AM05 run on SrCu2GeS3Se (P1) (remark: doubtful: it includes the strain energy of another functional's geometry) finished: ΔHf = -0.7 eV atom⁻¹
hybrid DFT (HSE06) run on Ge2BiSbTe5 (No. 8) finished: ΔHf = -0.1 eV atom⁻¹
DFT (r2SCAN) run on scheelite-type CaZnF4 finished: ΔHf = -3.4 eV atom⁻¹
DFT-LDA run on Na3Hg2In3Te8 (No. 81) (remark: doubtful: it includes the strain energy of another functional's geometry) finished: ΔHf = -0.4 eV atom⁻¹